First-principles data

* amorphous HfO₂ with a surface OH density of 6.7 nm⁻², O atom (bonded to C, and to Hf of the surface; accepting an H bond from O) of intact adsorbed HCHO, surface coverage 0.84 nm⁻²: r2SCAN+rVV10 (remark: one small patch, and a learned potential made the glass; at best metastable, as a reacted form is lower; a bond of the surface opens) d(O–C) 1.36 angstrom, interatomic distance of the O-Hf bond (adsorbate to substrate) 2.09 angstrom, d(H···A) of the H-bond accepted from O 1.84 angstrom, height above the topmost non-hydrogen atom of the adsorbate-free surface 0.0 angstrom
* hydroxylated monoclinic ZrO2(-111), with 4.5 bridging OH per nm², O atom (bonded to C, and to Zr of the surface; accepting an H bond from O) of intact adsorbed CF3COOH, coverage 0.75 per nm²: r2SCAN+rVV10 (remark: at best metastable, as a reacted form is lower; a bond of the surface opens) d(O–C) 1.34 angstrom, interatomic distance of the O-Zr bond (adsorbate to substrate) 2.14 angstrom, d(H···A) of the H-bond accepted from O 1.98 angstrom, height above the topmost non-hydrogen atom of the adsorbate-free surface 0.6 angstrom